Simulation summary

[MACE-MPA-0 (machine-learned potential)] (010)-oriented Y3Co2Sn3 surface (space group C2/m), 6.5 Å film: surface energy γ = 1.35 J m⁻²
[PBEsol] CoCu8 (space group I4/mmm), (100) surface, 11.3 Å film: total magnetic moment per atom = 0.12 μB per atom